Simulation summary

Ta3WMo2 (P4/mmm, no. 123), (110) facet, thickness t = 9.0 Å by HSE → DOS within ~0.2 eV of EF 0.632 states/eV per atom
La5In3 (I4/mcm, no. 140) by PET-MAD-S 1.6 (machine-learned potential) (remark: without LO-TO splitting) → highest-frequency Γ mode without LO–TO splitting 141 cm^-1